Computed values

InGaZnO<sub>4</sub> (amorphous, low density, 4.75 g/cm³), Zn atom (neighbours O at 1.90, 1.93 and 1.97 Å; H at 1.82 Å; nearest metal Zn at 2.80 Å; 1.82 Å from the defect) at an O vacancy holding two H (charge 0; as two H on metals; the missing O was bonded to 1 In and 3 Zn; nearest metals Zn at 1.8 Å, In at 1.9 Å, Zn at 2.0 Å, Zn at 3.2 Å and Zn at 3.2 Å); r2SCAN meta-GGA (remark: not checked against measurements; a learned potential made the glass; includes a lasting rearrangement of the glass; with the core hole its sign may differ); initial-state Zn 1s core-level binding energy shift relative to the Zn average in the defect-free film 0.45 eV; initial-state contribution to the Zn 1s binding energy shift, referenced to the same atom with no defect present 0.86 eV
amorphous GaZnO_x (Ga/Zn = 1/1), Zn atom (bonded to 3 O; to 4 O without the defect; 1.69 Å from the defect) at an O vacancy with one H 2.4 Å away (charge -1; as H on metal; the missing O was bonded to 1 Ga and 2 Zn; the metals nearest to the vacant site are Ga at 1.4 Å, Zn at 1.6 Å, Zn at 1.7 Å, Ga at 3.3 Å and Ga at 3.4 Å); r2SCAN meta-GGA (remark: not checked against measurements; a learned potential made the glass; metals trap two of the electrons; without the cell's charged background, about 0.2 eV higher per unit of positive charge; with the core hole its sign may differ); initial-state Zn 1s core-level binding energy shift relative to the Zn average in the defect-free film 0.44 eV; initial-state contribution to the Zn 1s binding energy shift, referenced to the same atom with no defect present 0.67 eV
amorphous InZnO_x (In/Zn = 1/5), Zn atom (neighbours O at 1.94, 1.96, 1.96 and 2.11 Å; nearest metal Zn at 2.72 Å; 2.5 Å from the defect) at an O vacancy (charge +2; the missing O was bonded to 4 Zn; nearest metals Zn at 2.1 Å, Zn at 2.4 Å, Zn at 2.5 Å, Zn at 3.1 Å and Zn at 3.2 Å); r2SCAN meta-GGA (remark: not checked against measurements; a learned potential made the glass; includes a lasting rearrangement of the glass; without the cell's charged background, about 0.2 eV higher per unit of positive charge; with the core hole its sign may differ); initial-state Zn 1s core-level binding energy shift relative to the Zn average in the defect-free film 0.38 eV; initial-state contribution to the Zn 1s binding energy shift, referenced to the same atom with no defect present 0.55 eV
amorphous In-Ga-Zn oxide (In:Ga:Zn = 1:1:4), Zn atom (neighbours O at 1.94, 2.00 and 2.01 Å; H at 1.57 Å; nearest metal Zn at 2.85 Å; 1.57 Å from the defect) at an O vacancy with one H 3.6 Å away (charge -1; as H on metal; the missing O was bonded to 2 In and 2 Zn; the metals nearest to the vacant site are In at 1.8 Å, In at 2.1 Å, Zn at 2.3 Å, Zn at 2.4 Å and In at 3.5 Å); r2SCAN meta-GGA (remark: not checked against measurements; a learned potential made the glass; it may ionize in a larger cell; metals trap two of the electrons, and in HSE06 such forms are almost never as stable as charge +1; without the cell's charged background, about 0.2 eV higher per unit of positive charge; with the core hole its sign may differ); initial-state Zn 1s core-level binding energy shift relative to the Zn average in the defect-free film 0.48 eV; initial-state contribution to the Zn 1s binding energy shift, referenced to the same atom with no defect present 0.31 eV
amorphous GaZnO_x (Ga/Zn = 1/5), Zn atom (bonded to 4 O; 3.73 Å from the defect) at interstitial H (charge +1; as a hydroxyl; nearest metals Zn at 2.3 Å, Zn at 2.3 Å, Zn at 2.5 Å, Zn at 2.6 Å and Zn at 2.6 Å); r2SCAN meta-GGA (remark: not checked against measurements; a learned potential made the glass; without the cell's charged background, about 0.2 eV higher per unit of positive charge; with the core hole its sign may differ); initial-state Zn 1s core-level binding energy shift relative to the Zn average in the defect-free film 0.07 eV; initial-state contribution to the Zn 1s binding energy shift, referenced to the same atom with no defect present 0.40 eV
amorphous GaZnO_x (Ga/Zn = 2/1), Zn atom (bonded to 5 O; to 4 O without the defect; 3.92 Å from the defect) at an O vacancy with one H 2.0 Å away (charge -1; as H on metal; the missing O was bonded to 2 Ga and 2 Zn; the metals nearest to the vacant site are Ga at 1.5 Å, Zn at 1.6 Å, Ga at 2.0 Å, Zn at 2.7 Å and Zn at 2.8 Å); r2SCAN meta-GGA (remark: not checked against measurements; a learned potential made the glass; metals trap two of the electrons; without the cell's charged background, about 0.2 eV higher per unit of positive charge; with the core hole its sign may differ); initial-state Zn 1s core-level binding energy shift relative to the Zn average in the defect-free film -0.02 eV; initial-state contribution to the Zn 1s binding energy shift, referenced to the same atom with no defect present -0.27 eV
amorphous GaZnO_x (Ga/Zn = 1/2), Zn atom (bonded to 4 O; 3.77 Å from the defect) at interstitial H (charge +1; as a hydroxyl; nearest metals Zn at 2.3 Å, Zn at 2.4 Å, Ga at 2.5 Å, Zn at 2.8 Å and Zn at 3.0 Å); r2SCAN meta-GGA (remark: not checked against measurements; a learned potential made the glass; without the cell's charged background, about 0.2 eV higher per unit of positive charge; with the core hole its sign may differ); initial-state Zn 1s core-level binding energy shift relative to the Zn average in the defect-free film 0.05 eV; initial-state contribution to the Zn 1s binding energy shift, referenced to the same atom with no defect present 0.02 eV
a-InGaZnO (In:Ga:Zn = 2:1:3), Zn atom (bonded to 5 O; 3.38 Å from the defect) at an O vacancy holding one H (charge -1; as H on metal; the missing O was bonded to 2 In and 2 Zn; nearest metals Zn at 1.7 Å, In at 1.8 Å, Zn at 2.0 Å, In at 2.4 Å and In at 3.5 Å); r2SCAN meta-GGA (remark: not checked against measurements; a learned potential made the glass; it may ionize in a larger cell; metals trap two of the electrons, and in HSE06 such forms are almost never as stable as charge +1; without the cell's charged background, about 0.2 eV higher per unit of positive charge; with the core hole its sign may differ); initial-state Zn 1s core-level binding energy shift relative to the Zn average in the defect-free film 0.23 eV; initial-state contribution to the Zn 1s binding energy shift, referenced to the same atom with no defect present 0.14 eV
a-InGaZnO (In:Ga:Zn = 3:2:1), Zn atom (bonded to 4 O; 3.80 Å from the defect) at an O vacancy holding two H (charge +2; as one H on metal and a hydroxyl; the missing O was bonded to 1 In, 1 Ga and 1 Zn; nearest metals Zn at 1.9 Å, Ga at 1.9 Å, In at 2.3 Å, Ga at 3.3 Å and In at 3.7 Å); r2SCAN meta-GGA (remark: not checked against measurements; a learned potential made the glass; without the cell's charged background, about 0.2 eV higher per unit of positive charge; with the core hole its sign may differ); initial-state Zn 1s core-level binding energy shift relative to the Zn average in the defect-free film 0.29 eV; initial-state contribution to the Zn 1s binding energy shift, referenced to the same atom with no defect present 0.07 eV
a-InGaZnO (In:Ga:Zn = 1:3:6), Zn atom (bonded to 4 O; 2.47 Å from the defect) at interstitial H (charge +1; as a hydroxyl; nearest metals Zn at 2.5 Å, Zn at 2.5 Å, Zn at 2.6 Å, Ga at 3.1 Å and In at 3.6 Å); r2SCAN meta-GGA (remark: not checked against measurements; a learned potential made the glass; includes a lasting rearrangement of the glass; without the cell's charged background, about 0.2 eV higher per unit of positive charge; with the core hole its sign may differ); initial-state Zn 1s core-level binding energy shift relative to the Zn average in the defect-free film 0.68 eV; initial-state contribution to the Zn 1s binding energy shift, referenced to the same atom with no defect present 0.42 eV
amorphous GaZnO_x (Ga/Zn = 5/1), Zn atom (bonded to 4 O; 3.28 Å from the defect) at an O vacancy holding one H (charge +1; as H on metal; the missing O was bonded to 3 Ga; nearest metals Ga at 1.6 Å, Ga at 2.0 Å, Ga at 3.0 Å, Ga at 3.1 Å and Zn at 3.3 Å); r2SCAN meta-GGA (remark: not checked against measurements; a learned potential made the glass; includes a lasting rearrangement of the glass; without the cell's charged background, about 0.2 eV higher per unit of positive charge; with the core hole its sign may differ); initial-state Zn 1s core-level binding energy shift relative to the Zn average in the defect-free film 0.55 eV; initial-state contribution to the Zn 1s binding energy shift, referenced to the same atom with no defect present 0.65 eV
amorphous In-Zn oxide (In:Zn = 1:1), Zn atom (bonded to 4 O; 3.62 Å from the defect) at an O vacancy (charge 0; the missing O was bonded to 1 In and 2 Zn; nearest metals Zn at 1.7 Å, In at 1.8 Å, Zn at 2.3 Å, Zn at 3.4 Å and Zn at 3.5 Å); r2SCAN meta-GGA (remark: not checked against measurements; a learned potential made the glass; the structure isn't a minimum in HSE06; with the core hole its sign may differ); initial-state Zn 1s core-level binding energy shift relative to the Zn average in the defect-free film 0.14 eV; initial-state contribution to the Zn 1s binding energy shift, referenced to the same atom with no defect present 0.02 eV
amorphous In-Zn oxide (In:Zn = 1:2), Zn atom (bonded to 4 O; 3.28 Å from the defect) at interstitial H (charge +1; as a hydroxyl; nearest metals Zn at 2.3 Å, Zn at 2.5 Å, In at 2.7 Å, In at 2.7 Å and In at 2.7 Å); r2SCAN meta-GGA (remark: not checked against measurements; a learned potential made the glass; without the cell's charged background, about 0.2 eV higher per unit of positive charge; with the core hole its sign may differ); initial-state Zn 1s core-level binding energy shift relative to the Zn average in the defect-free film -0.28 eV; initial-state contribution to the Zn 1s binding energy shift, referenced to the same atom with no defect present 0.15 eV
a-InGaZnO (In:Ga:Zn = 5:1:6), Zn atom (bonded to 5 O; 3.57 Å from the defect) at an O vacancy holding two H (charge 0; as two H on metals; the missing O was bonded to 4 Zn; nearest metals Zn at 1.9 Å, Zn at 1.9 Å, Zn at 1.9 Å, Zn at 2.2 Å and Ga at 3.5 Å); r2SCAN meta-GGA (remark: not checked against measurements; a learned potential made the glass; with the core hole its sign may differ); initial-state Zn 1s core-level binding energy shift relative to the Zn average in the defect-free film 0.07 eV; initial-state contribution to the Zn 1s binding energy shift, referenced to the same atom with no defect present -0.01 eV
a-InGaZnO (In:Ga:Zn = 1:2:1), Zn atom (bonded to 4 O; 3.91 Å from the defect) at interstitial H (charge -1; as H on metal; nearest metals Ga at 1.6 Å, Ga at 1.8 Å, Ga at 2.8 Å, In at 3.0 Å and Ga at 3.2 Å); r2SCAN meta-GGA (remark: not checked against measurements; a learned potential made the glass; usually not the lowest form at this charge; without the cell's charged background, about 0.2 eV higher per unit of positive charge; with the core hole its sign may differ); initial-state Zn 1s core-level binding energy shift relative to the Zn average in the defect-free film -0.65 eV; initial-state contribution to the Zn 1s binding energy shift, referenced to the same atom with no defect present 0.03 eV